Computed values

Calculations on LiSr3TaO6 (space group R-3c) with DFT (r2SCAN) yield a bulk over shear modulus of 1.92, a longitudinal sound speed of 5.43 km/s, a transverse sound speed of 3.01 km/s, a mean sound speed of 3.36 km/s, a Debye temperature of 414 K and a minimum lattice thermal conductivity of 1.1 W/(m K).
With DFT (r2SCAN), we obtain for Y2Cu3GaAl4 (space group P-4m2, tetragonal) a states at the Fermi level of 0.34 per eV per atom.
Calculations on CaLaNS (space group R3m, rhombohedral) with DFT (r2SCAN) yield a distance to the next valence band of 0.00 eV.
With DFT (r2SCAN), we obtain for Y6Ni2Al (space group Immm, orthorhombic) an energy of formation of -0.30 eV per atom.
Calculations on La4Mg3Sn (space group R-3m, rhombohedral) with DFT (r2SCAN) yield an energy of formation of -0.33 eV per atom.
Calculations on K2Nb3O5Cl7 (space group C2/c, monoclinic) with r2SCAN shifted to the HSE06 gap yield a refractive index at long wavelengths of 1.94, an electronic permittivity of 3.78, a refractive index at 589 nm of 2.02, a birefringence at long wavelengths of 0.066, a birefringence at 589 nm of 0.090 and a Abbe number of 16.
With r2SCAN+rVV10, we obtain for CsLiTcI6 (space group P312, trigonal) a field gradient Vzz (Cs) of -5.54 ×10²¹ V/m², a field gradient's asymmetry (Cs) of 0.01, a quadrupole coupling size (Cs) of 0.460 MHz, a highest NQR line (Cs) of 0.099 MHz, a field gradient Vzz (Li) of 0.00 ×10²¹ V/m² and a field gradient Vzz (Tc) of 0.109 ×10²¹ V/m².
With DFT (r2SCAN), we obtain for MoGaGe (space group Fdd2) a states at the Fermi level of 0.59 per eV per atom.